Calculated properties

Q: What does r²SCAN, for the best-conducting or the mean polarisation give for Au2Zn2Sn (I4/mmm)?
A: The lowest plasmon energy ħω_p (highest-conductivity or averaged polarization) is 10.65 eV.

Q: What does PBE, for the best-conducting or the mean polarisation give for Sc₂NiRh (Fm3̄m) (wavelength: 800, thickness: 10)?
A: The lowest plasmon energy ħω_p (highest-conductivity or averaged polarization) is 10.72 eV.

Q: What does PBEsol, for the best-conducting or the mean polarisation give for BaMg₂Hg₂ (I4/mmm) (wavelength: 555, thickness: 10)?
A: The lowest plasmon energy ħω_p (highest-conductivity or averaged polarization) is 7.12 eV.

Task: estimate the r²SCAN, for the best-conducting or the mean polarisation result for hafnium tritelluride (HfTe₃) (Cmcm).
Answer: lowest plasmon energy ħω_p (highest-conductivity or averaged polarization) 17.96 eV

Task: estimate the r²SCAN, for the best-conducting or the mean polarisation result for NbMoTe (P4/nmm) (wavelength: 633, thickness: 10).
Answer: lowest plasmon energy ħω_p (highest-conductivity or averaged polarization) 22.00 eV

Task: estimate the PBEsol, for the best-conducting or the mean polarisation result for Y₂GeSbS₂ (P4̄m2) (wavelength: 633, thickness: 10).
Answer: lowest plasmon energy ħω_p (highest-conductivity or averaged polarization) 17.10 eV

Q: What does r²SCAN+rVV10, for the best-conducting or the mean polarisation give for KTa2S4 (Pmm2)?
A: The lowest plasmon energy ħω_p (highest-conductivity or averaged polarization) is 1.06 eV.

Q: What does PBEsol, for the best-conducting or the mean polarisation give for SrCu2GeSb (P4/nmm) (wavelength: 532, thickness: 10) (remark: above a zero of ε1 at 2.04 eV that is too damped to count)?
A: The lowest plasmon energy ħω_p (highest-conductivity or averaged polarization) is 13.75 eV.

Q: What does r²SCAN, for the best-conducting or the mean polarisation give for Mg₈SiTe (P4mm)?
A: The lowest plasmon energy ħω_p (highest-conductivity or averaged polarization) is 13.20 eV.

Task: estimate the r²SCAN, for the best-conducting or the mean polarisation result for PdAu₂Al₆ (Immm).
Answer: lowest plasmon energy ħω_p (highest-conductivity or averaged polarization) 2.46 eV

Task: estimate the r²SCAN+rVV10, for the best-conducting or the mean polarisation result for HgTi₂Si₂N₅ (R3̄m).
Answer: lowest plasmon energy ħω_p (highest-conductivity or averaged polarization) 14.67 eV

Q: What does r²SCAN, for the best-conducting or the mean polarisation give for RuOsBeO (P3m1) (wavelength: 633, thickness: 10) (remark: above a zero of ε1 at 1.32 eV that is too damped to count)?
A: The lowest plasmon energy ħω_p (highest-conductivity or averaged polarization) is 8.89 eV.

Task: estimate the r²SCAN, for the best-conducting or the mean polarisation result for TiTeSe (P2₁/m).
Answer: lowest plasmon energy ħω_p (highest-conductivity or averaged polarization) 6.35 eV

Task: estimate the r²SCAN, for the best-conducting or the mean polarisation result for Mg₂InB₂ (P6₃/mmc).
Answer: lowest plasmon energy ħω_p (highest-conductivity or averaged polarization) 4.93 eV

Task: estimate the r²SCAN, for the best-conducting or the mean polarisation result for LiMg2Ga2 (P4/m) (remark: above a zero of ε1 at 2.22 eV that is too damped to count).
Answer: lowest plasmon energy ħω_p (highest-conductivity or averaged polarization) 12.98 eV

Task: estimate the PBE, for the best-conducting or the mean polarisation result for CaAu₂ (I4/mmm) (wavelength: 633, thickness: 10).
Answer: lowest plasmon energy ħω_p (highest-conductivity or averaged polarization) 2.79 eV

Q: What does r²SCAN, for the best-conducting or the mean polarisation give for Na8Pd3As (R3m)?
A: The lowest plasmon energy ħω_p (highest-conductivity or averaged polarization) is 6.90 eV.

Q: What does r²SCAN, for the best-conducting or the mean polarisation give for δ-tantalum nitride?
A: The lowest plasmon energy ħω_p (highest-conductivity or averaged polarization) is 17.66 eV.

Q: What does r²SCAN, for the best-conducting or the mean polarisation give for CaBeAs₂ (I4/mmm)?
A: The lowest plasmon energy ħω_p (highest-conductivity or averaged polarization) is 16.33 eV.

Q: What does r²SCAN, for the best-conducting or the mean polarisation give for Dy₅S₆ (C2/m)?
A: The lowest plasmon energy ħω_p (highest-conductivity or averaged polarization) is 2.22 eV.

Task: estimate the r²SCAN+rVV10, for the best-conducting or the mean polarisation result for LuAu₃ (Pmmn).
Answer: lowest plasmon energy ħω_p (highest-conductivity or averaged polarization) 12.86 eV

Q: What does r²SCAN, for the best-conducting or the mean polarisation give for HfPdSb (Pnma)?
A: The lowest plasmon energy ħω_p (highest-conductivity or averaged polarization) is 17.78 eV.

Task: estimate the r²SCAN+rVV10, for the best-conducting or the mean polarisation result for silver(I,III) oxide (AgO) (Cccm).
Answer: lowest plasmon energy ħω_p (highest-conductivity or averaged polarization) 1.68 eV

Q: What does r²SCAN, for the best-conducting or the mean polarisation give for TlCu₂Te₂ (I4/mmm)?
A: The lowest plasmon energy ħω_p (highest-conductivity or averaged polarization) is 1.51 eV.